Calculated properties

SevenNet-0 (machine-learned potential) gives a SnPt₂Li(101̄0) slab [#194] (t_film = 7.8 Å) a surface energy of 1.03 J/m2.
revPBE predicts that the (100) surface of GaPSe4 [I-4] (9.0 Å film) (remark: doubtful: it includes the strain energy of another functional's geometry) has a surface energy of 0.26 J/m2.
RPBE predicts that a SiC₂(112̄0) slab [#164] (t_film = 4.4 Å) (remark: doubtful: it includes the strain energy of another functional's geometry) has a surface energy of 1.54 J/m2.
PET-OMAD-S (machine-learned potential) gives a NiFeB₂(010) slab [#31] (t_film = 5.2 Å) a surface energy of 2.67 J/m2.
DFT (PBE) predicts that a CoMnLi₂As₂(001) slab [#115] (t_film = 18.7 Å) (remark: doubtful) has a surface energy of 0.34 J/m2.
revPBE predicts that a Fe₂BaP₂(100) slab [#139] (t_film = 7.6 Å) (remark: doubtful: it includes the strain energy of another functional's geometry) has a surface energy of 1.36 J/m2.
DFT (PBEsol) predicts that a Mg₃SSeTe(112̄0) slab [#156] (t_film = 6.4 Å) (remark: doubtful: it includes the strain energy of another functional's geometry) has a surface energy of 0.50 J/m2.
revPBE gives a LiH(001) slab [#225] (t_film = 10.1 Å) (remark: doubtful: it includes the strain energy of another functional's geometry) a surface energy of 0.23 J/m2.
DFT (PBEsol) gives a MgSi(010) slab [#2] (t_film = 11.5 Å) a surface energy of 0.79 J/m2.
DFT (PBEsol) predicts that an α-InCuSe₂(110) slab (t_film = 10.2 Å) has a surface energy of 0.41 J/m2.
r²SCAN+rVV10 gives a (110)-oriented surface of orthorhombic tridymite (SiO₂) [#20] (t_film = 4.4 Å) (remark: doubtful: it includes the strain energy of another functional's geometry) a surface energy of 0.71 J/m2. When SiO2 (phase not stated) is measured, the mean surface energy is 0.307 J/m² (silica).
DFT (PBEsol) predicts that the (001) surface of Fe3Co2 [I4/mmm] (14.1 Å film) has a surface energy of 2.94 J/m2.
DFT (r2SCAN) predicts that a Pd₅PtSi₃(010) slab [#38] (t_film = 16.7 Å) has a surface energy of 1.55 J/m2.
DFT (LDA) gives the (110) surface of RuCoAl2 [P4/mmm] (8.2 Å film) (remark: doubtful: it includes the strain energy of another functional's geometry) a surface energy of 2.60 J/m2.
PBE+D3(BJ) gives a gamma-CuI(110) slab [#216] (t_film = 8.4 Å) a surface energy of 0.29 J/m2.
PET-OMAD-S (machine-learned potential) predicts that the (110) surface of rock-salt ZrC [Fm-3m] (6.7 Å film) has a surface energy of 3.30 J/m2. Experimentally, ZrC (Fm-3m) has a mean surface energy of 0.9 J/m².
DFT (r2SCAN) gives a Zn₂HgCdS₄(010) slab [#8] (t_film = 3.9 Å) (remark: doubtful: it includes the strain energy of another functional's geometry) a surface energy of 0.29 J/m2.
DFT (PBEsol) predicts that an AlGaSb₂(112̄0) slab [#160] (t_film = 8.8 Å) (remark: doubtful: it includes the strain energy of another functional's geometry) has a surface energy of 0.59 J/m2.
DFT (r2SCAN) predicts that a GaAs(110) slab (t_film = 4.1 Å) (remark: doubtful: it includes the strain energy of another functional's geometry) has a surface energy of 0.57 J/m2. Experiment gives the (110) surface of GaAs (F-43m) a surface energy of 0.86 J/m² (zinc-blende, (110) face).
DFT (PBEsol) gives a Zn₂SiO₄(010) slab [#55] (t_film = 14.0 Å) a surface energy of 0.99 J/m2.
PET-OMAD-S+D3(BJ) (machine-learned potential) predicts that a beta-Si₃N₄(0001) slab (t_film = 5.9 Å) has a surface energy of 3.12 J/m2. When Si3N4 (phase not stated) is measured, the mean surface energy is 1.8 J/m² (clean powder).
DFT (r2SCAN) predicts that a TaW₂(101̄0) slab [#164] (t_film = 7.9 Å) (remark: doubtful: it includes the strain energy of another functional's geometry) has a surface energy of 3.62 J/m2.
MACE-MPA-0 (machine-learned potential) predicts that a hcp Zn(101̄0) slab [#194] (t_film = 6.8 Å) has a surface energy of 0.56 J/m2. In the lab, Zn (P63/mmc) shows a mean surface energy of 0.83 J/m² (solid-vapor, at the melting point).
DFT (PBE) gives the (010) surface of BiSc2N3 [Immm] (7.2 Å film) a surface energy of 0.63 J/m2.
DFT (PBE) gives a ZnMgSe₂(112̄0) slab [#156] (t_film = 6.2 Å) a surface energy of 0.35 J/m2.
DFT (PBEsol) gives an AlRu₂Ta(110) slab [#123] (t_film = 4.4 Å) a surface energy of 2.62 J/m2.
PET-MAD-S 1.6 (machine-learned potential) gives an AlGaInAs₃(010) slab [#44] (t_film = 4.2 Å) a surface energy of 0.56 J/m2.
MACE-MPA-0+D3(BJ) (machine-learned potential) gives a zincblende AlP(110) slab [#216] (t_film = 11.6 Å) a surface energy of 1.12 J/m2.
WC gives the (110) surface of L10 NiPt [P4/mmm] (7.6 Å film) (remark: doubtful: it includes the strain energy of another functional's geometry) a surface energy of 2.56 J/m2.
DFT (PBE) gives a ZnCd₂S₂Se(112̄0) slab [#156] (t_film = 6.2 Å) a surface energy of 0.36 J/m2.
DFT (r2SCAN) predicts that a WTa(100) slab [#65] (t_film = 6.4 Å) has a surface energy of 3.82 J/m2.
DFT (LDA) predicts that the (001) surface of InNbO4 [P2/c] (7.7 Å film) has a surface energy of 1.65 J/m2.